formula, symmetry, method, remark, mixing enthalpy with respect to C2 SrAl2O4 and C2 BaAl2O4 [meV/atom]
BaSrAl4O8, P1, PBEsol, doubtful: the cell and its end members may not have kept one structure, 4.053